Simulation summary

Mo3N4Zr in P-3m1, external pressure of 6 GPa by r2SCAN meta-GGA -> lattice parameter along the a axis 2.881 Å, unit-cell edge length c 11.46 Å, D_calc 8.767 g/cm^3, average nearest-neighbor distance ⟨dNN⟩ 2.172 Å, smallest first-neighbour distance of molybdenum 2.150 Å, longest Mo–neighbour distance in the first coordination sphere 2.186 Å
NaZnAs in P4/nmm by GGA-PBEsol -> average volume per atom 20.0 Å³ per atom
ordered ZnS0.6Te0.4 in R3m by DFT-LDA -> average volume per atom 22.0 Å³ per atom
SnSi4C5 in R3m, +6.75% shear strain between [1-100] and [0001] by GFN1-xTB (tight binding) -> direction-averaged hole mass mh (harmonic mean) 1.129 mₑ, ΔE vs. the undeformed cell 15.62 meV per atom, tangential stress 6.419 GPa
CNNbTi in R3m, sheared by +2.25% between the [1-100] and [0001] axes by DFT-LDA -> average DOS within approximately ±0.2 eV of the Fermi level 0.333 states/eV per atom, ΔE vs. the undeformed cell 3.629 meV per atom, tangential stress 5.159 GPa
PtS2Se2Ti in P-3m1, (0001) biaxial strain, ε = +1% by GFN1-xTB (tight binding) (remark: doubtful: it relaxed to a cell whose proportions differ from the given one's by over 8%) -> average DOS within approximately ±0.2 eV of the Fermi level 0.814 states/eV per atom, ΔE vs. the undeformed cell 1.082 meV per atom, mean in-plane stress (negative in compression) 1.009 GPa
Br2SeSi in C2/m by PET-OMAD-S (machine-learned potential) (remark: doubtful: it includes the strain energy of another functional's geometry) -> heat of formation -0.16 eV/atom
cubic perovskite BaO3Ti, (001) biaxial strain, ε = +1.5% by GGA-PBE (remark: doubtful) -> direction-averaged hole mass mh (harmonic mean) 1.196 mₑ
ordered GeS0.5Se0.5 in P21/m, sheared by +1.5% between the [100] and [010] axes by rev-vdW-DF2 (remark: doubtful) -> electron effective mass 0.25 mₑ
O6Pb2RuZr in Fm-3m by SevenNet-0 (machine-learned potential) -> average volume per atom 13.7 Å³ per atom
Ag2GaAlS4 in I-4, +1.6% biaxial strain in the (001) plane by WC -> average volume per atom 21.2 Å³ per atom
AlO4Sb in P3221 by SevenNet-l3i5+D3(BJ) (machine-learned potential) -> heat of formation -1.90 eV/atom
Al3AsPSb in Cm by GGA-PBEsol -> transverse acoustic velocity vT in polycrystalline form 3.222 km/s, Debye temperature (elastic) 370.8 K
β-Ti by GGA-PBE (remark: doubtful: the cell is unstable against strain in DFT) -> elastic stiffness coefficient c11 90.19 GPa, elastic stiffness coefficient c12 113.1 GPa, elastic stiffness coefficient c44 38.90 GPa
GaTe, free-standing 2D crystal by r2SCAN meta-GGA -> EA 3.71 eV
In2GeSiO7 in Cm by PBE+D3(BJ) -> electron effective mass 0.30 mₑ